PBE+D3(BJ) gives VSnS₂Se₂ (No. 6) an average layer spacing d_avg of 5.700 Å.
PBE+D3(BJ) predicts that SbTaSe₄ (No. 8) has an average layer spacing d_avg of 6.157 Å.
PBE+D3(BJ) predicts that NbWSe₄ (No. 8) has an average layer spacing d_avg of 6.211 Å.
PBE+D3(BJ) predicts that NbWS4 (Cm) has an average layer spacing d_avg of 5.880 Å.
PBE+D3(BJ) predicts that Hf2Te3S3 (Pm) has an average layer spacing d_avg of 9.582 Å.
PBE+D3(BJ) predicts that W₂MoS₄Se₂ (No. 8) has an average layer spacing d_avg of 6.152 Å.
PBE+D3(BJ) predicts that SnSSe (No. 12) has an average layer spacing d_avg of 5.958 Å.
rVV10 gives SnGeBr₂I₂ (No. 10) an average layer spacing d_avg of 6.634 Å.
rev-vdW-DF2 predicts that NiPtO₄ (No. 10) has an average layer spacing d_avg of 4.219 Å.
r2SCAN+D3(BJ) gives TaMo3Se8 (Cm) an average layer spacing d_avg of 6.385 Å.
PBE+D3(BJ) predicts that Bi₂SbAsSeTe₅ (No. 6) has an average layer spacing d_avg of 9.855 Å.
PBE+D3(BJ) gives MoReSe4 (Cm) an average layer spacing d_avg of 6.378 Å.
PBE+D3(BJ) predicts that Bi₂Sb₂SeSTe₄ (No. 8) has an average layer spacing d_avg of 9.720 Å.
r2SCAN+D3(BJ) predicts that In₃Se₂S (No. 8) has an average layer spacing d_avg of 8.348 Å.
PBE+D3(BJ) gives HfTaSe₂Te₂ (No. 6) an average layer spacing d_avg of 6.374 Å.
PBE+D3(BJ) predicts that ZrSnS₂Se₂ (No. 6) has an average layer spacing d_avg of 5.937 Å.
PBE+D3(BJ) predicts that MoReS₄ (No. 6) has an average layer spacing d_avg of 6.005 Å.
r2SCAN+D3(BJ) gives NbMoSe₄ (No. 8) an average layer spacing d_avg of 6.325 Å.
PBE+D3(BJ) gives MoTe2 (P21/m) an average layer spacing d_avg of 6.622 Å.
rVV10 gives SnGeBi4S8 (C2/m) an average layer spacing d_avg of 12.59 Å.
rev-vdW-DF2 gives PbSnBr₄ (No. 12) an average layer spacing d_avg of 6.312 Å.
PBE+D3(BJ) predicts that VSnS₃Se (No. 11) has an average layer spacing d_avg of 5.530 Å.
rev-vdW-DF2 gives PbCdBr₄ (No. 10) an average layer spacing d_avg of 6.259 Å.
PBE+D3(BJ) predicts that BiNbS2Se2 (Pm) has an average layer spacing d_avg of 5.703 Å.